Simulation summary

crystal; case; theory; remark; separation between the sulfur atom and each of its 4 nearest silicon atoms [angstrom]; S–Si stretching force constant for the 4 nearest Si neighbors [eV/Å²]
Si; substitutional S dopant (SSi), charge state +2; HSE06 hybrid DFT; from a small supercell, whose images affect the defect strongly; 2.42; 1.7